Simulation summary

When the band of the bend of OH bonded to Si (mixed with the Si-O stretch of OH bonded to Si; O-C stretch of CH3 bonded to O; 2 modes per cell) at the reacting site after the step O-H* + Si(nPr)(OMe)3 → O-Si(nPr)(OMe)2* + MeOH on a-SiO2 (4.1 OH/nm²) (A_cell = 1.5 nm²) is calculated with r2SCAN+rVV10 (remark: such values missed their lab check in r2SCAN+rVV10; one small patch, and a learned potential made the glass; the product may have lower forms), the harmonic wavenumber (intensity-weighted mean) is 1057 cm-1.